compound	system	method	remark	quadrupole coupling C_Q of ⁶⁷Zn [MHz]
amorphous InGaZnO4 quenched at 3 K/ps	Zn atom (bonded to 4 O; to 5 O without the defect; 3.45 Å from the defect) at an O vacancy (charge +2; the missing O was bonded to 1 In, 1 Ga and 1 Zn; nearest metals Zn at 2.3 Å, Zn at 2.8 Å, Ga at 3.0 Å, Ga at 3.0 Å and In at 3.2 Å)	LAK on r2SCAN geometries	such values missed their lab check; a learned potential made the glass	18.3